compound  symmetry  case  functional  remark  result
Hg3STe2 (0 1 0)  Imm2  20.1 Å thick  r²SCAN+rVV10  -  ionization energy 5.09 eV
MgTl2SnTe4  I-42m  Pb_Sn defect, 1 of 4 replaced  DFT-r2SCAN  -  lattice constant a 8.658 Å; lattice constant c 7.222 Å; mean distance from the doped site to its 4 nearest neighbours 2.878 Å; change in volume per atom 0.194 %
ZrTiNi4Si12  C2/m  -  SevenNet-l3i5 (machine-learned potential)  doubtful: it relaxed to a cell whose proportions differ from the given one's by over 8%  energy of formation -0.37 eV/atom
GeSiCSn (0 1 0)  Pmm2  16.9 Å thick  HSE12s  -  calculated band gap 0.00 eV